Computed values

With rev-vdW-DF2, we obtain for Zr substituting for Nb in TaNbN (space group P-3m1) (1 in 8) a D(E) averaged from about 0.4 eV below to about 0.4 eV above EF of 0.433 states/eV per atom. Calculations on η-TiNi3 (space group P63/mmc) with PBEsol yield a D(E) averaged from about 0.4 eV below to about 0.4 eV above EF of 0.293 states/eV per atom. Calculations on a neutral Al-on-Ca antisite defect in Ca3AuAl3Ge2 (space group P31m) (27-atom cell) with LDA yield a D(E) averaged from about 0.4 eV below to about 0.4 eV above EF of 0.260 states/eV per atom. With r2SCAN+SOC, we obtain for Sc5Au4In (space group P4/mmm) a D(E) averaged from about 0.4 eV below to about 0.4 eV above EF of 0.724 states/eV per atom. Calculations on a neutral Ta vacancy defect (site 2 of 2) in ordered TaW0.5Mo0.5N2 (space group P2/m) (32-atom cell) with HISS yield a D(E) averaged from about 0.4 eV below to about 0.4 eV above EF of 0.246 states/eV per atom. Calculations on Ir4CuNi3 (space group Fmm2) with LDA yield a D(E) averaged from about 0.4 eV below to about 0.4 eV above EF of 1.314 states/eV per atom. Calculations on Y3Ag3Al8 (space group C2/m) with r2SCAN yield a D(E) averaged from about 0.4 eV below to about 0.4 eV above EF of 0.329 states/eV per atom. Calculations on a neutral Ru vacancy (next to 6 Ru, 1 Sc and 7 Sn) in ScRu3Sn2 (space group P-3m1) (36-atom cell) with HSE06 (remark: doubtful) yield a D(E) averaged from about 0.4 eV below to about 0.4 eV above EF of 0.225 states/eV per atom.